r2SCAN+D3(BJ)-ATM gives trigonal YCu2ScO4 (P-3m1, trigonal) a mean electron effective mass of 0.92 m_e. hybrid DFT (HSE06) gives orthorhombic CdPb3SeTe3 (Amm2, orthorhombic) a lowest optical phonon at the zone centre (negative if imaginary) of 30.68 cm⁻¹.